GAM predicts that a neutral Pt monovacancy (next to 3 Co, 7 Ni and 2 Pt) in monoclinic Co2Pt3Ni4 [C2/m] (36-atom cell) has a near-Fermi-level density of states (DOS, window half-width ≈ 0.4 eV) of 1.188 states/eV per atom, a spin polarisation in the vicinity of the Fermi level of -73.76 %, a total spin magnetic moment of the cell of 31.79 μB and a max. atomic spin moment ms of 2.049 μB. HSE06+D3(BJ) gives a neutral Pd interstitial in PdHF6 [C2/m] (32-atom cell) a near-Fermi-level density of states (DOS, window half-width ≈ 0.4 eV) of 0.210 states/eV per atom. r²SCAN+SOC predicts that a Pd atom occupying an Ag lattice site in tetragonal Ba4AgZn [P4/mmm] (25% Pd) has a near-Fermi-level density of states (DOS, window half-width ≈ 0.4 eV) of 0.968 states/eV per atom. r²SCAN-L predicts that Ru2Al3 [Fmmm] has a near-Fermi-level density of states (DOS, window half-width ≈ 0.4 eV) of 0.330 states/eV per atom. r²SCAN+rVV10 predicts that rhombohedral Sc2Ru3Ni [R-3m] has a near-Fermi-level density of states (DOS, window half-width ≈ 0.4 eV) of 0.760 states/eV per atom. DFT (LDA) predicts that rhombohedral Zr6TiC7 [R-3m] has a near-Fermi-level density of states (DOS, window half-width ≈ 0.4 eV) of 0.170 states/eV per atom. r²SCAN+SOC gives rhombohedral WMoSi3C5 [R3m] (remark: doubtful: the average over energy may be far from the value at the Fermi level itself, and can even change the other way) a near-Fermi-level density of states (DOS, window half-width ≈ 0.4 eV) of 0.344 states/eV per atom. DFT-PBEsol predicts that Pt substituting for Ag (14-fold site) in La4PdAg3 [P4/mmm] (1 in 12) has a near-Fermi-level density of states (DOS, window half-width ≈ 0.4 eV) of 0.965 states/eV per atom. DFT-HSE06 gives tetragonal Ca10Bi4O3 [I4/mmm] a near-Fermi-level density of states (DOS, window half-width ≈ 0.4 eV) of 0.352 states/eV per atom. rMS-RPBEl predicts that a neutral Sn monovacancy in trigonal Y3RuAl3Sn2 [P31m] (27-atom cell) has a near-Fermi-level density of states (DOS, window half-width ≈ 0.4 eV) of 0.405 states/eV per atom. DFT-r2SCAN gives a neutral Hf monovacancy (site 1 of 2) in orthorhombic ordered Hf1.5Ti0.5N [Amm2] (24-atom cell) a near-Fermi-level density of states (DOS, window half-width ≈ 0.4 eV) of 0.494 states/eV per atom. DFT-HSE06 gives a neutral Ni-on-Pd antisite in TiPdNiSn [F-43m] (32-atom cell) a near-Fermi-level density of states (DOS, window half-width ≈ 0.4 eV) of 0.410 states/eV per atom. GFN1-xTB (tight binding) gives an Al atom occupying a Ge lattice site (site 4 of 5) in monoclinic Ge5Si2C [Pm] (10% Al) a near-Fermi-level density of states (DOS, window half-width ≈ 0.4 eV) of 0.371 states/eV per atom. DFT (LDA) gives In substituting for Al (site 2 of 2) in Al4Zr2C5 [R-3m] (25% In) a near-Fermi-level density of states (DOS, window half-width ≈ 0.4 eV) of 0.152 states/eV per atom. DFT-PBEsol predicts that a neutral Ga monovacancy in orthorhombic LaHfAu2Ga2 [Amm2] (24-atom cell) (remark: doubtful: the average over energy may be far from the value at the Fermi level itself, and can even change the other way) has a near-Fermi-level density of states (DOS, window half-width ≈ 0.4 eV) of 0.676 states/eV per atom. optB88-vdW gives a neutral Zr vacancy (site 2 of 2) in Zr2TiRuN4 [P21/m] (32-atom cell) a near-Fermi-level density of states (DOS, window half-width ≈ 0.4 eV) of 0.280 states/eV per atom. DFT-HSE06 gives Br substituting for I in AgCu2I4 [I-4] (1 in 20) a near-Fermi-level density of states (DOS, window half-width ≈ 0.4 eV) of 0.640 states/eV per atom. r²SCAN+D3(BJ)-ATM+SOC predicts that In2Al [Fddd] has a near-Fermi-level density of states (DOS, window half-width ≈ 0.4 eV) of 0.423 states/eV per atom. DFT-PBEsol gives tetragonal LaPtAlSi2 [I4mm] a near-Fermi-level density of states (DOS, window half-width ≈ 0.4 eV) of 0.342 states/eV per atom. rMS-RPBEl predicts that a P atom occupying a N lattice site (site 2 of 8) in trigonal W2Mo5CrN8 [P3m1] (12.5% P) has a near-Fermi-level density of states (DOS, window half-width ≈ 0.4 eV) of 0.452 states/eV per atom. HSEsol gives hexagonal TaNbCN [P63mc] a near-Fermi-level density of states (DOS, window half-width ≈ 0.4 eV) of 0.255 states/eV per atom. DFT-r2SCAN gives hexagonal NbMo2N3 [P6322] a near-Fermi-level density of states (DOS, window half-width ≈ 0.4 eV) of 0.441 states/eV per atom. DFT-r2SCAN gives tetragonal Sr2MnFeO6 [P4/mmm] a near-Fermi-level density of states (DOS, window half-width ≈ 0.4 eV) of 0.119 states/eV per atom and a max. atomic spin moment ms of 3.263 μB. DFT-PBEsol predicts that neutral antisite Zn on the Mg sublattice (next to 2 Zn) in orthorhombic SrMg4Zn [Pmma] (24-atom cell) has a near-Fermi-level density of states (DOS, window half-width ≈ 0.4 eV) of 0.500 states/eV per atom.